DFT-r2SCAN run on amorphous phase of InGaZnO4 (270 K/ps quench), Ga atom (bonded to 4 O at 1.80 to 1.89 Å) (the lower in coupling of 2 such), defect-free, melt-quenched sample 8 (remark: such values missed their lab check; a learned potential made the glass) finished: ⁷¹Ga C_Q = -20.0 MHz, ηQ = 0.57